An Au-on-Mn substitution in rhombohedral CdMnBr$_4$ (R-3m, no. 166) (1/4 substitution) was studied in r2SCAN+rVV10, where its a-axis lattice constant equals 3.922 Å, its unit-cell edge length c equals 37.69 Å, its doped-site bond distance d$_{avg}$, averaged over the 6 nearest neighbours equals 2.781 Å and its per-atom volume change ΔV/V$_0$ equals 0.851 %.

rhombohedral Sc$_2$AsTe (R-3m, no. 166) was studied in r²SCAN, where its mean density of states in a window of roughly ±0.4 eV centred on E$_F$ equals 0.455 states/eV per atom.

A neutral Y vacancy in Y2Sc4InN7 (R-3m) (42-atom cell) was studied in r²SCAN, where its mean outward relaxation of the nearest neighbours around the defect equals 0.165 Å and its displacement d$_{max}$ of the most displaced host atom equals 0.189 Å.

Within PET-OMat-S+D3(BJ) (machine-learned potential), a neutral Se-site vacancy in orthorhombic CdZn$_2$SeTe$_2$ (C222, no. 21) (24-atom host supercell, chemical potentials taken from the elemental phases) is found to have a defect formation enthalpy ΔH$_f$ of 3.4 eV.

Within MACE-MPA-0 (machine-learned potential), rhombohedral GeCr$_2$VSe$_6$ (R3, no. 146) is found to have a formation energy per atom of -0.4 eV atom⁻¹.

Within PET-MAD-S 1.6 (machine-learned potential), cubic Ca$_2$MgMoO$_6$ (Fm-3m, no. 225) is found to have a bulk elastic modulus of 144 GPa.

A Sn-on-As substitution in hexagonal Rb$_2$NaAs (P6$_3$/mmc, no. 194) (1/8 substitution) was studied in GGA-PBEsol, where its substitutional energy equals 1.3 eV.

A Co-on-Zr substitution in AlB2-type ZrB$_2$ (P6/mmm, no. 191) (1/8 substitution) was studied in r²SCAN, where its substitutional energy equals 4.6 eV.

Within DFT-LDA, tetragonal HfCu$_4$Zn$_4$ (I4/mmm, no. 139) is found to have a mean density of states in a window of roughly ±0.2 eV centred on E$_F$ of 0.318 states/eV per atom.

Within HSE, tetragonal RuNi$_4$Al$_5$ (P4/mmm, no. 123) is found to have a mean density of states in a window of roughly ±0.2 eV centred on E$_F$ of 0.323 states/eV per atom.

Within r2SCAN+SOC, an As-on-Se substitution (next to 1 V and 2 Zr) in monoclinic ZrVSe$_4$ (P2/m, no. 10) (25% As doping) is found to have a mean density of states in a window of roughly ±0.4 eV centred on E$_F$ of 0.483 states/eV per atom, a total magnetization of the cell of 0.579 Bohr magnetons, a largest local magnetic moment (spin contribution) of 0.994 Bohr magnetons and a magnitude of the largest atomic orbital magnetic moment of 0.026 Bohr magnetons.

Within r²SCAN, monoclinic TiAu$_9$ (C2/m, no. 12) is found to have a mean nearest-neighbour (NN) distance of gold for a coordination number of 12 of 2.911 Å.